DFT results

With r2SCAN+rVV10, we obtain for ScAg2 (space group I4/mmm) an average volume per atom of 18.3 Å^3/atom.
Calculations on VSi (space group Cmcm) with r2SCAN yield a net magnetic moment μ of 0.00 μB per atom.
Calculations on Co9Cu3O16 (space group C222) with r2SCAN+U yield an E_f of -1.15 eV per atom.
With r2SCAN, we obtain for FeMoSi (space group Pnma) an average volume per atom of 13.1 Å^3/atom.